Computed values

[PBEsol] ordered Ga0.2Al0.8As [Cm] (remark: doubtful): conduction-band effective mass = 0.32 mₑ
[r²SCAN] BaPbTi2O6 [P4/mmm] (remark: doubtful): conduction-band effective mass = 0.69 mₑ
[r²SCAN] O6V2Zn [C2], under biaxial strain of +0.8% in the (001) plane (remark: doubtful: this method may have relaxed the cell to another structure than the given one): conduction-band effective mass = 4.08 mₑ
[PBE] Al3GaO8Zn2 [Cm], uniaxially strained by -3% along [001], zero transverse strain: conduction-band effective mass = 0.31 mₑ